PdNiSn in P42/mmc
functional: PET-OMat-S (machine-learned potential)
incompressibility: 116 GPa

rhombohedral ScTiP₂ in R3̄m
functional: DFT (PBEsol)
incompressibility: 125 GPa